Calculated properties

r²SCAN+D3(BJ) gives the (010) surface of LiTi2O4 in Imm2 (4.0 Å film) a work function φ of 2.40 eV.
PBE gives a Zr3CN2(001) slab in No. 139 (13.8 Å thick) a work function φ of 2.42 eV.
PBE predicts that a WMoC(001) slab in No. 14 (6.1 Å thick) has a work function φ of 4.28 eV.
LDA gives a PtCu4(10-11) slab in No. 166 (6.7 Å thick) a work function φ of 5.15 eV.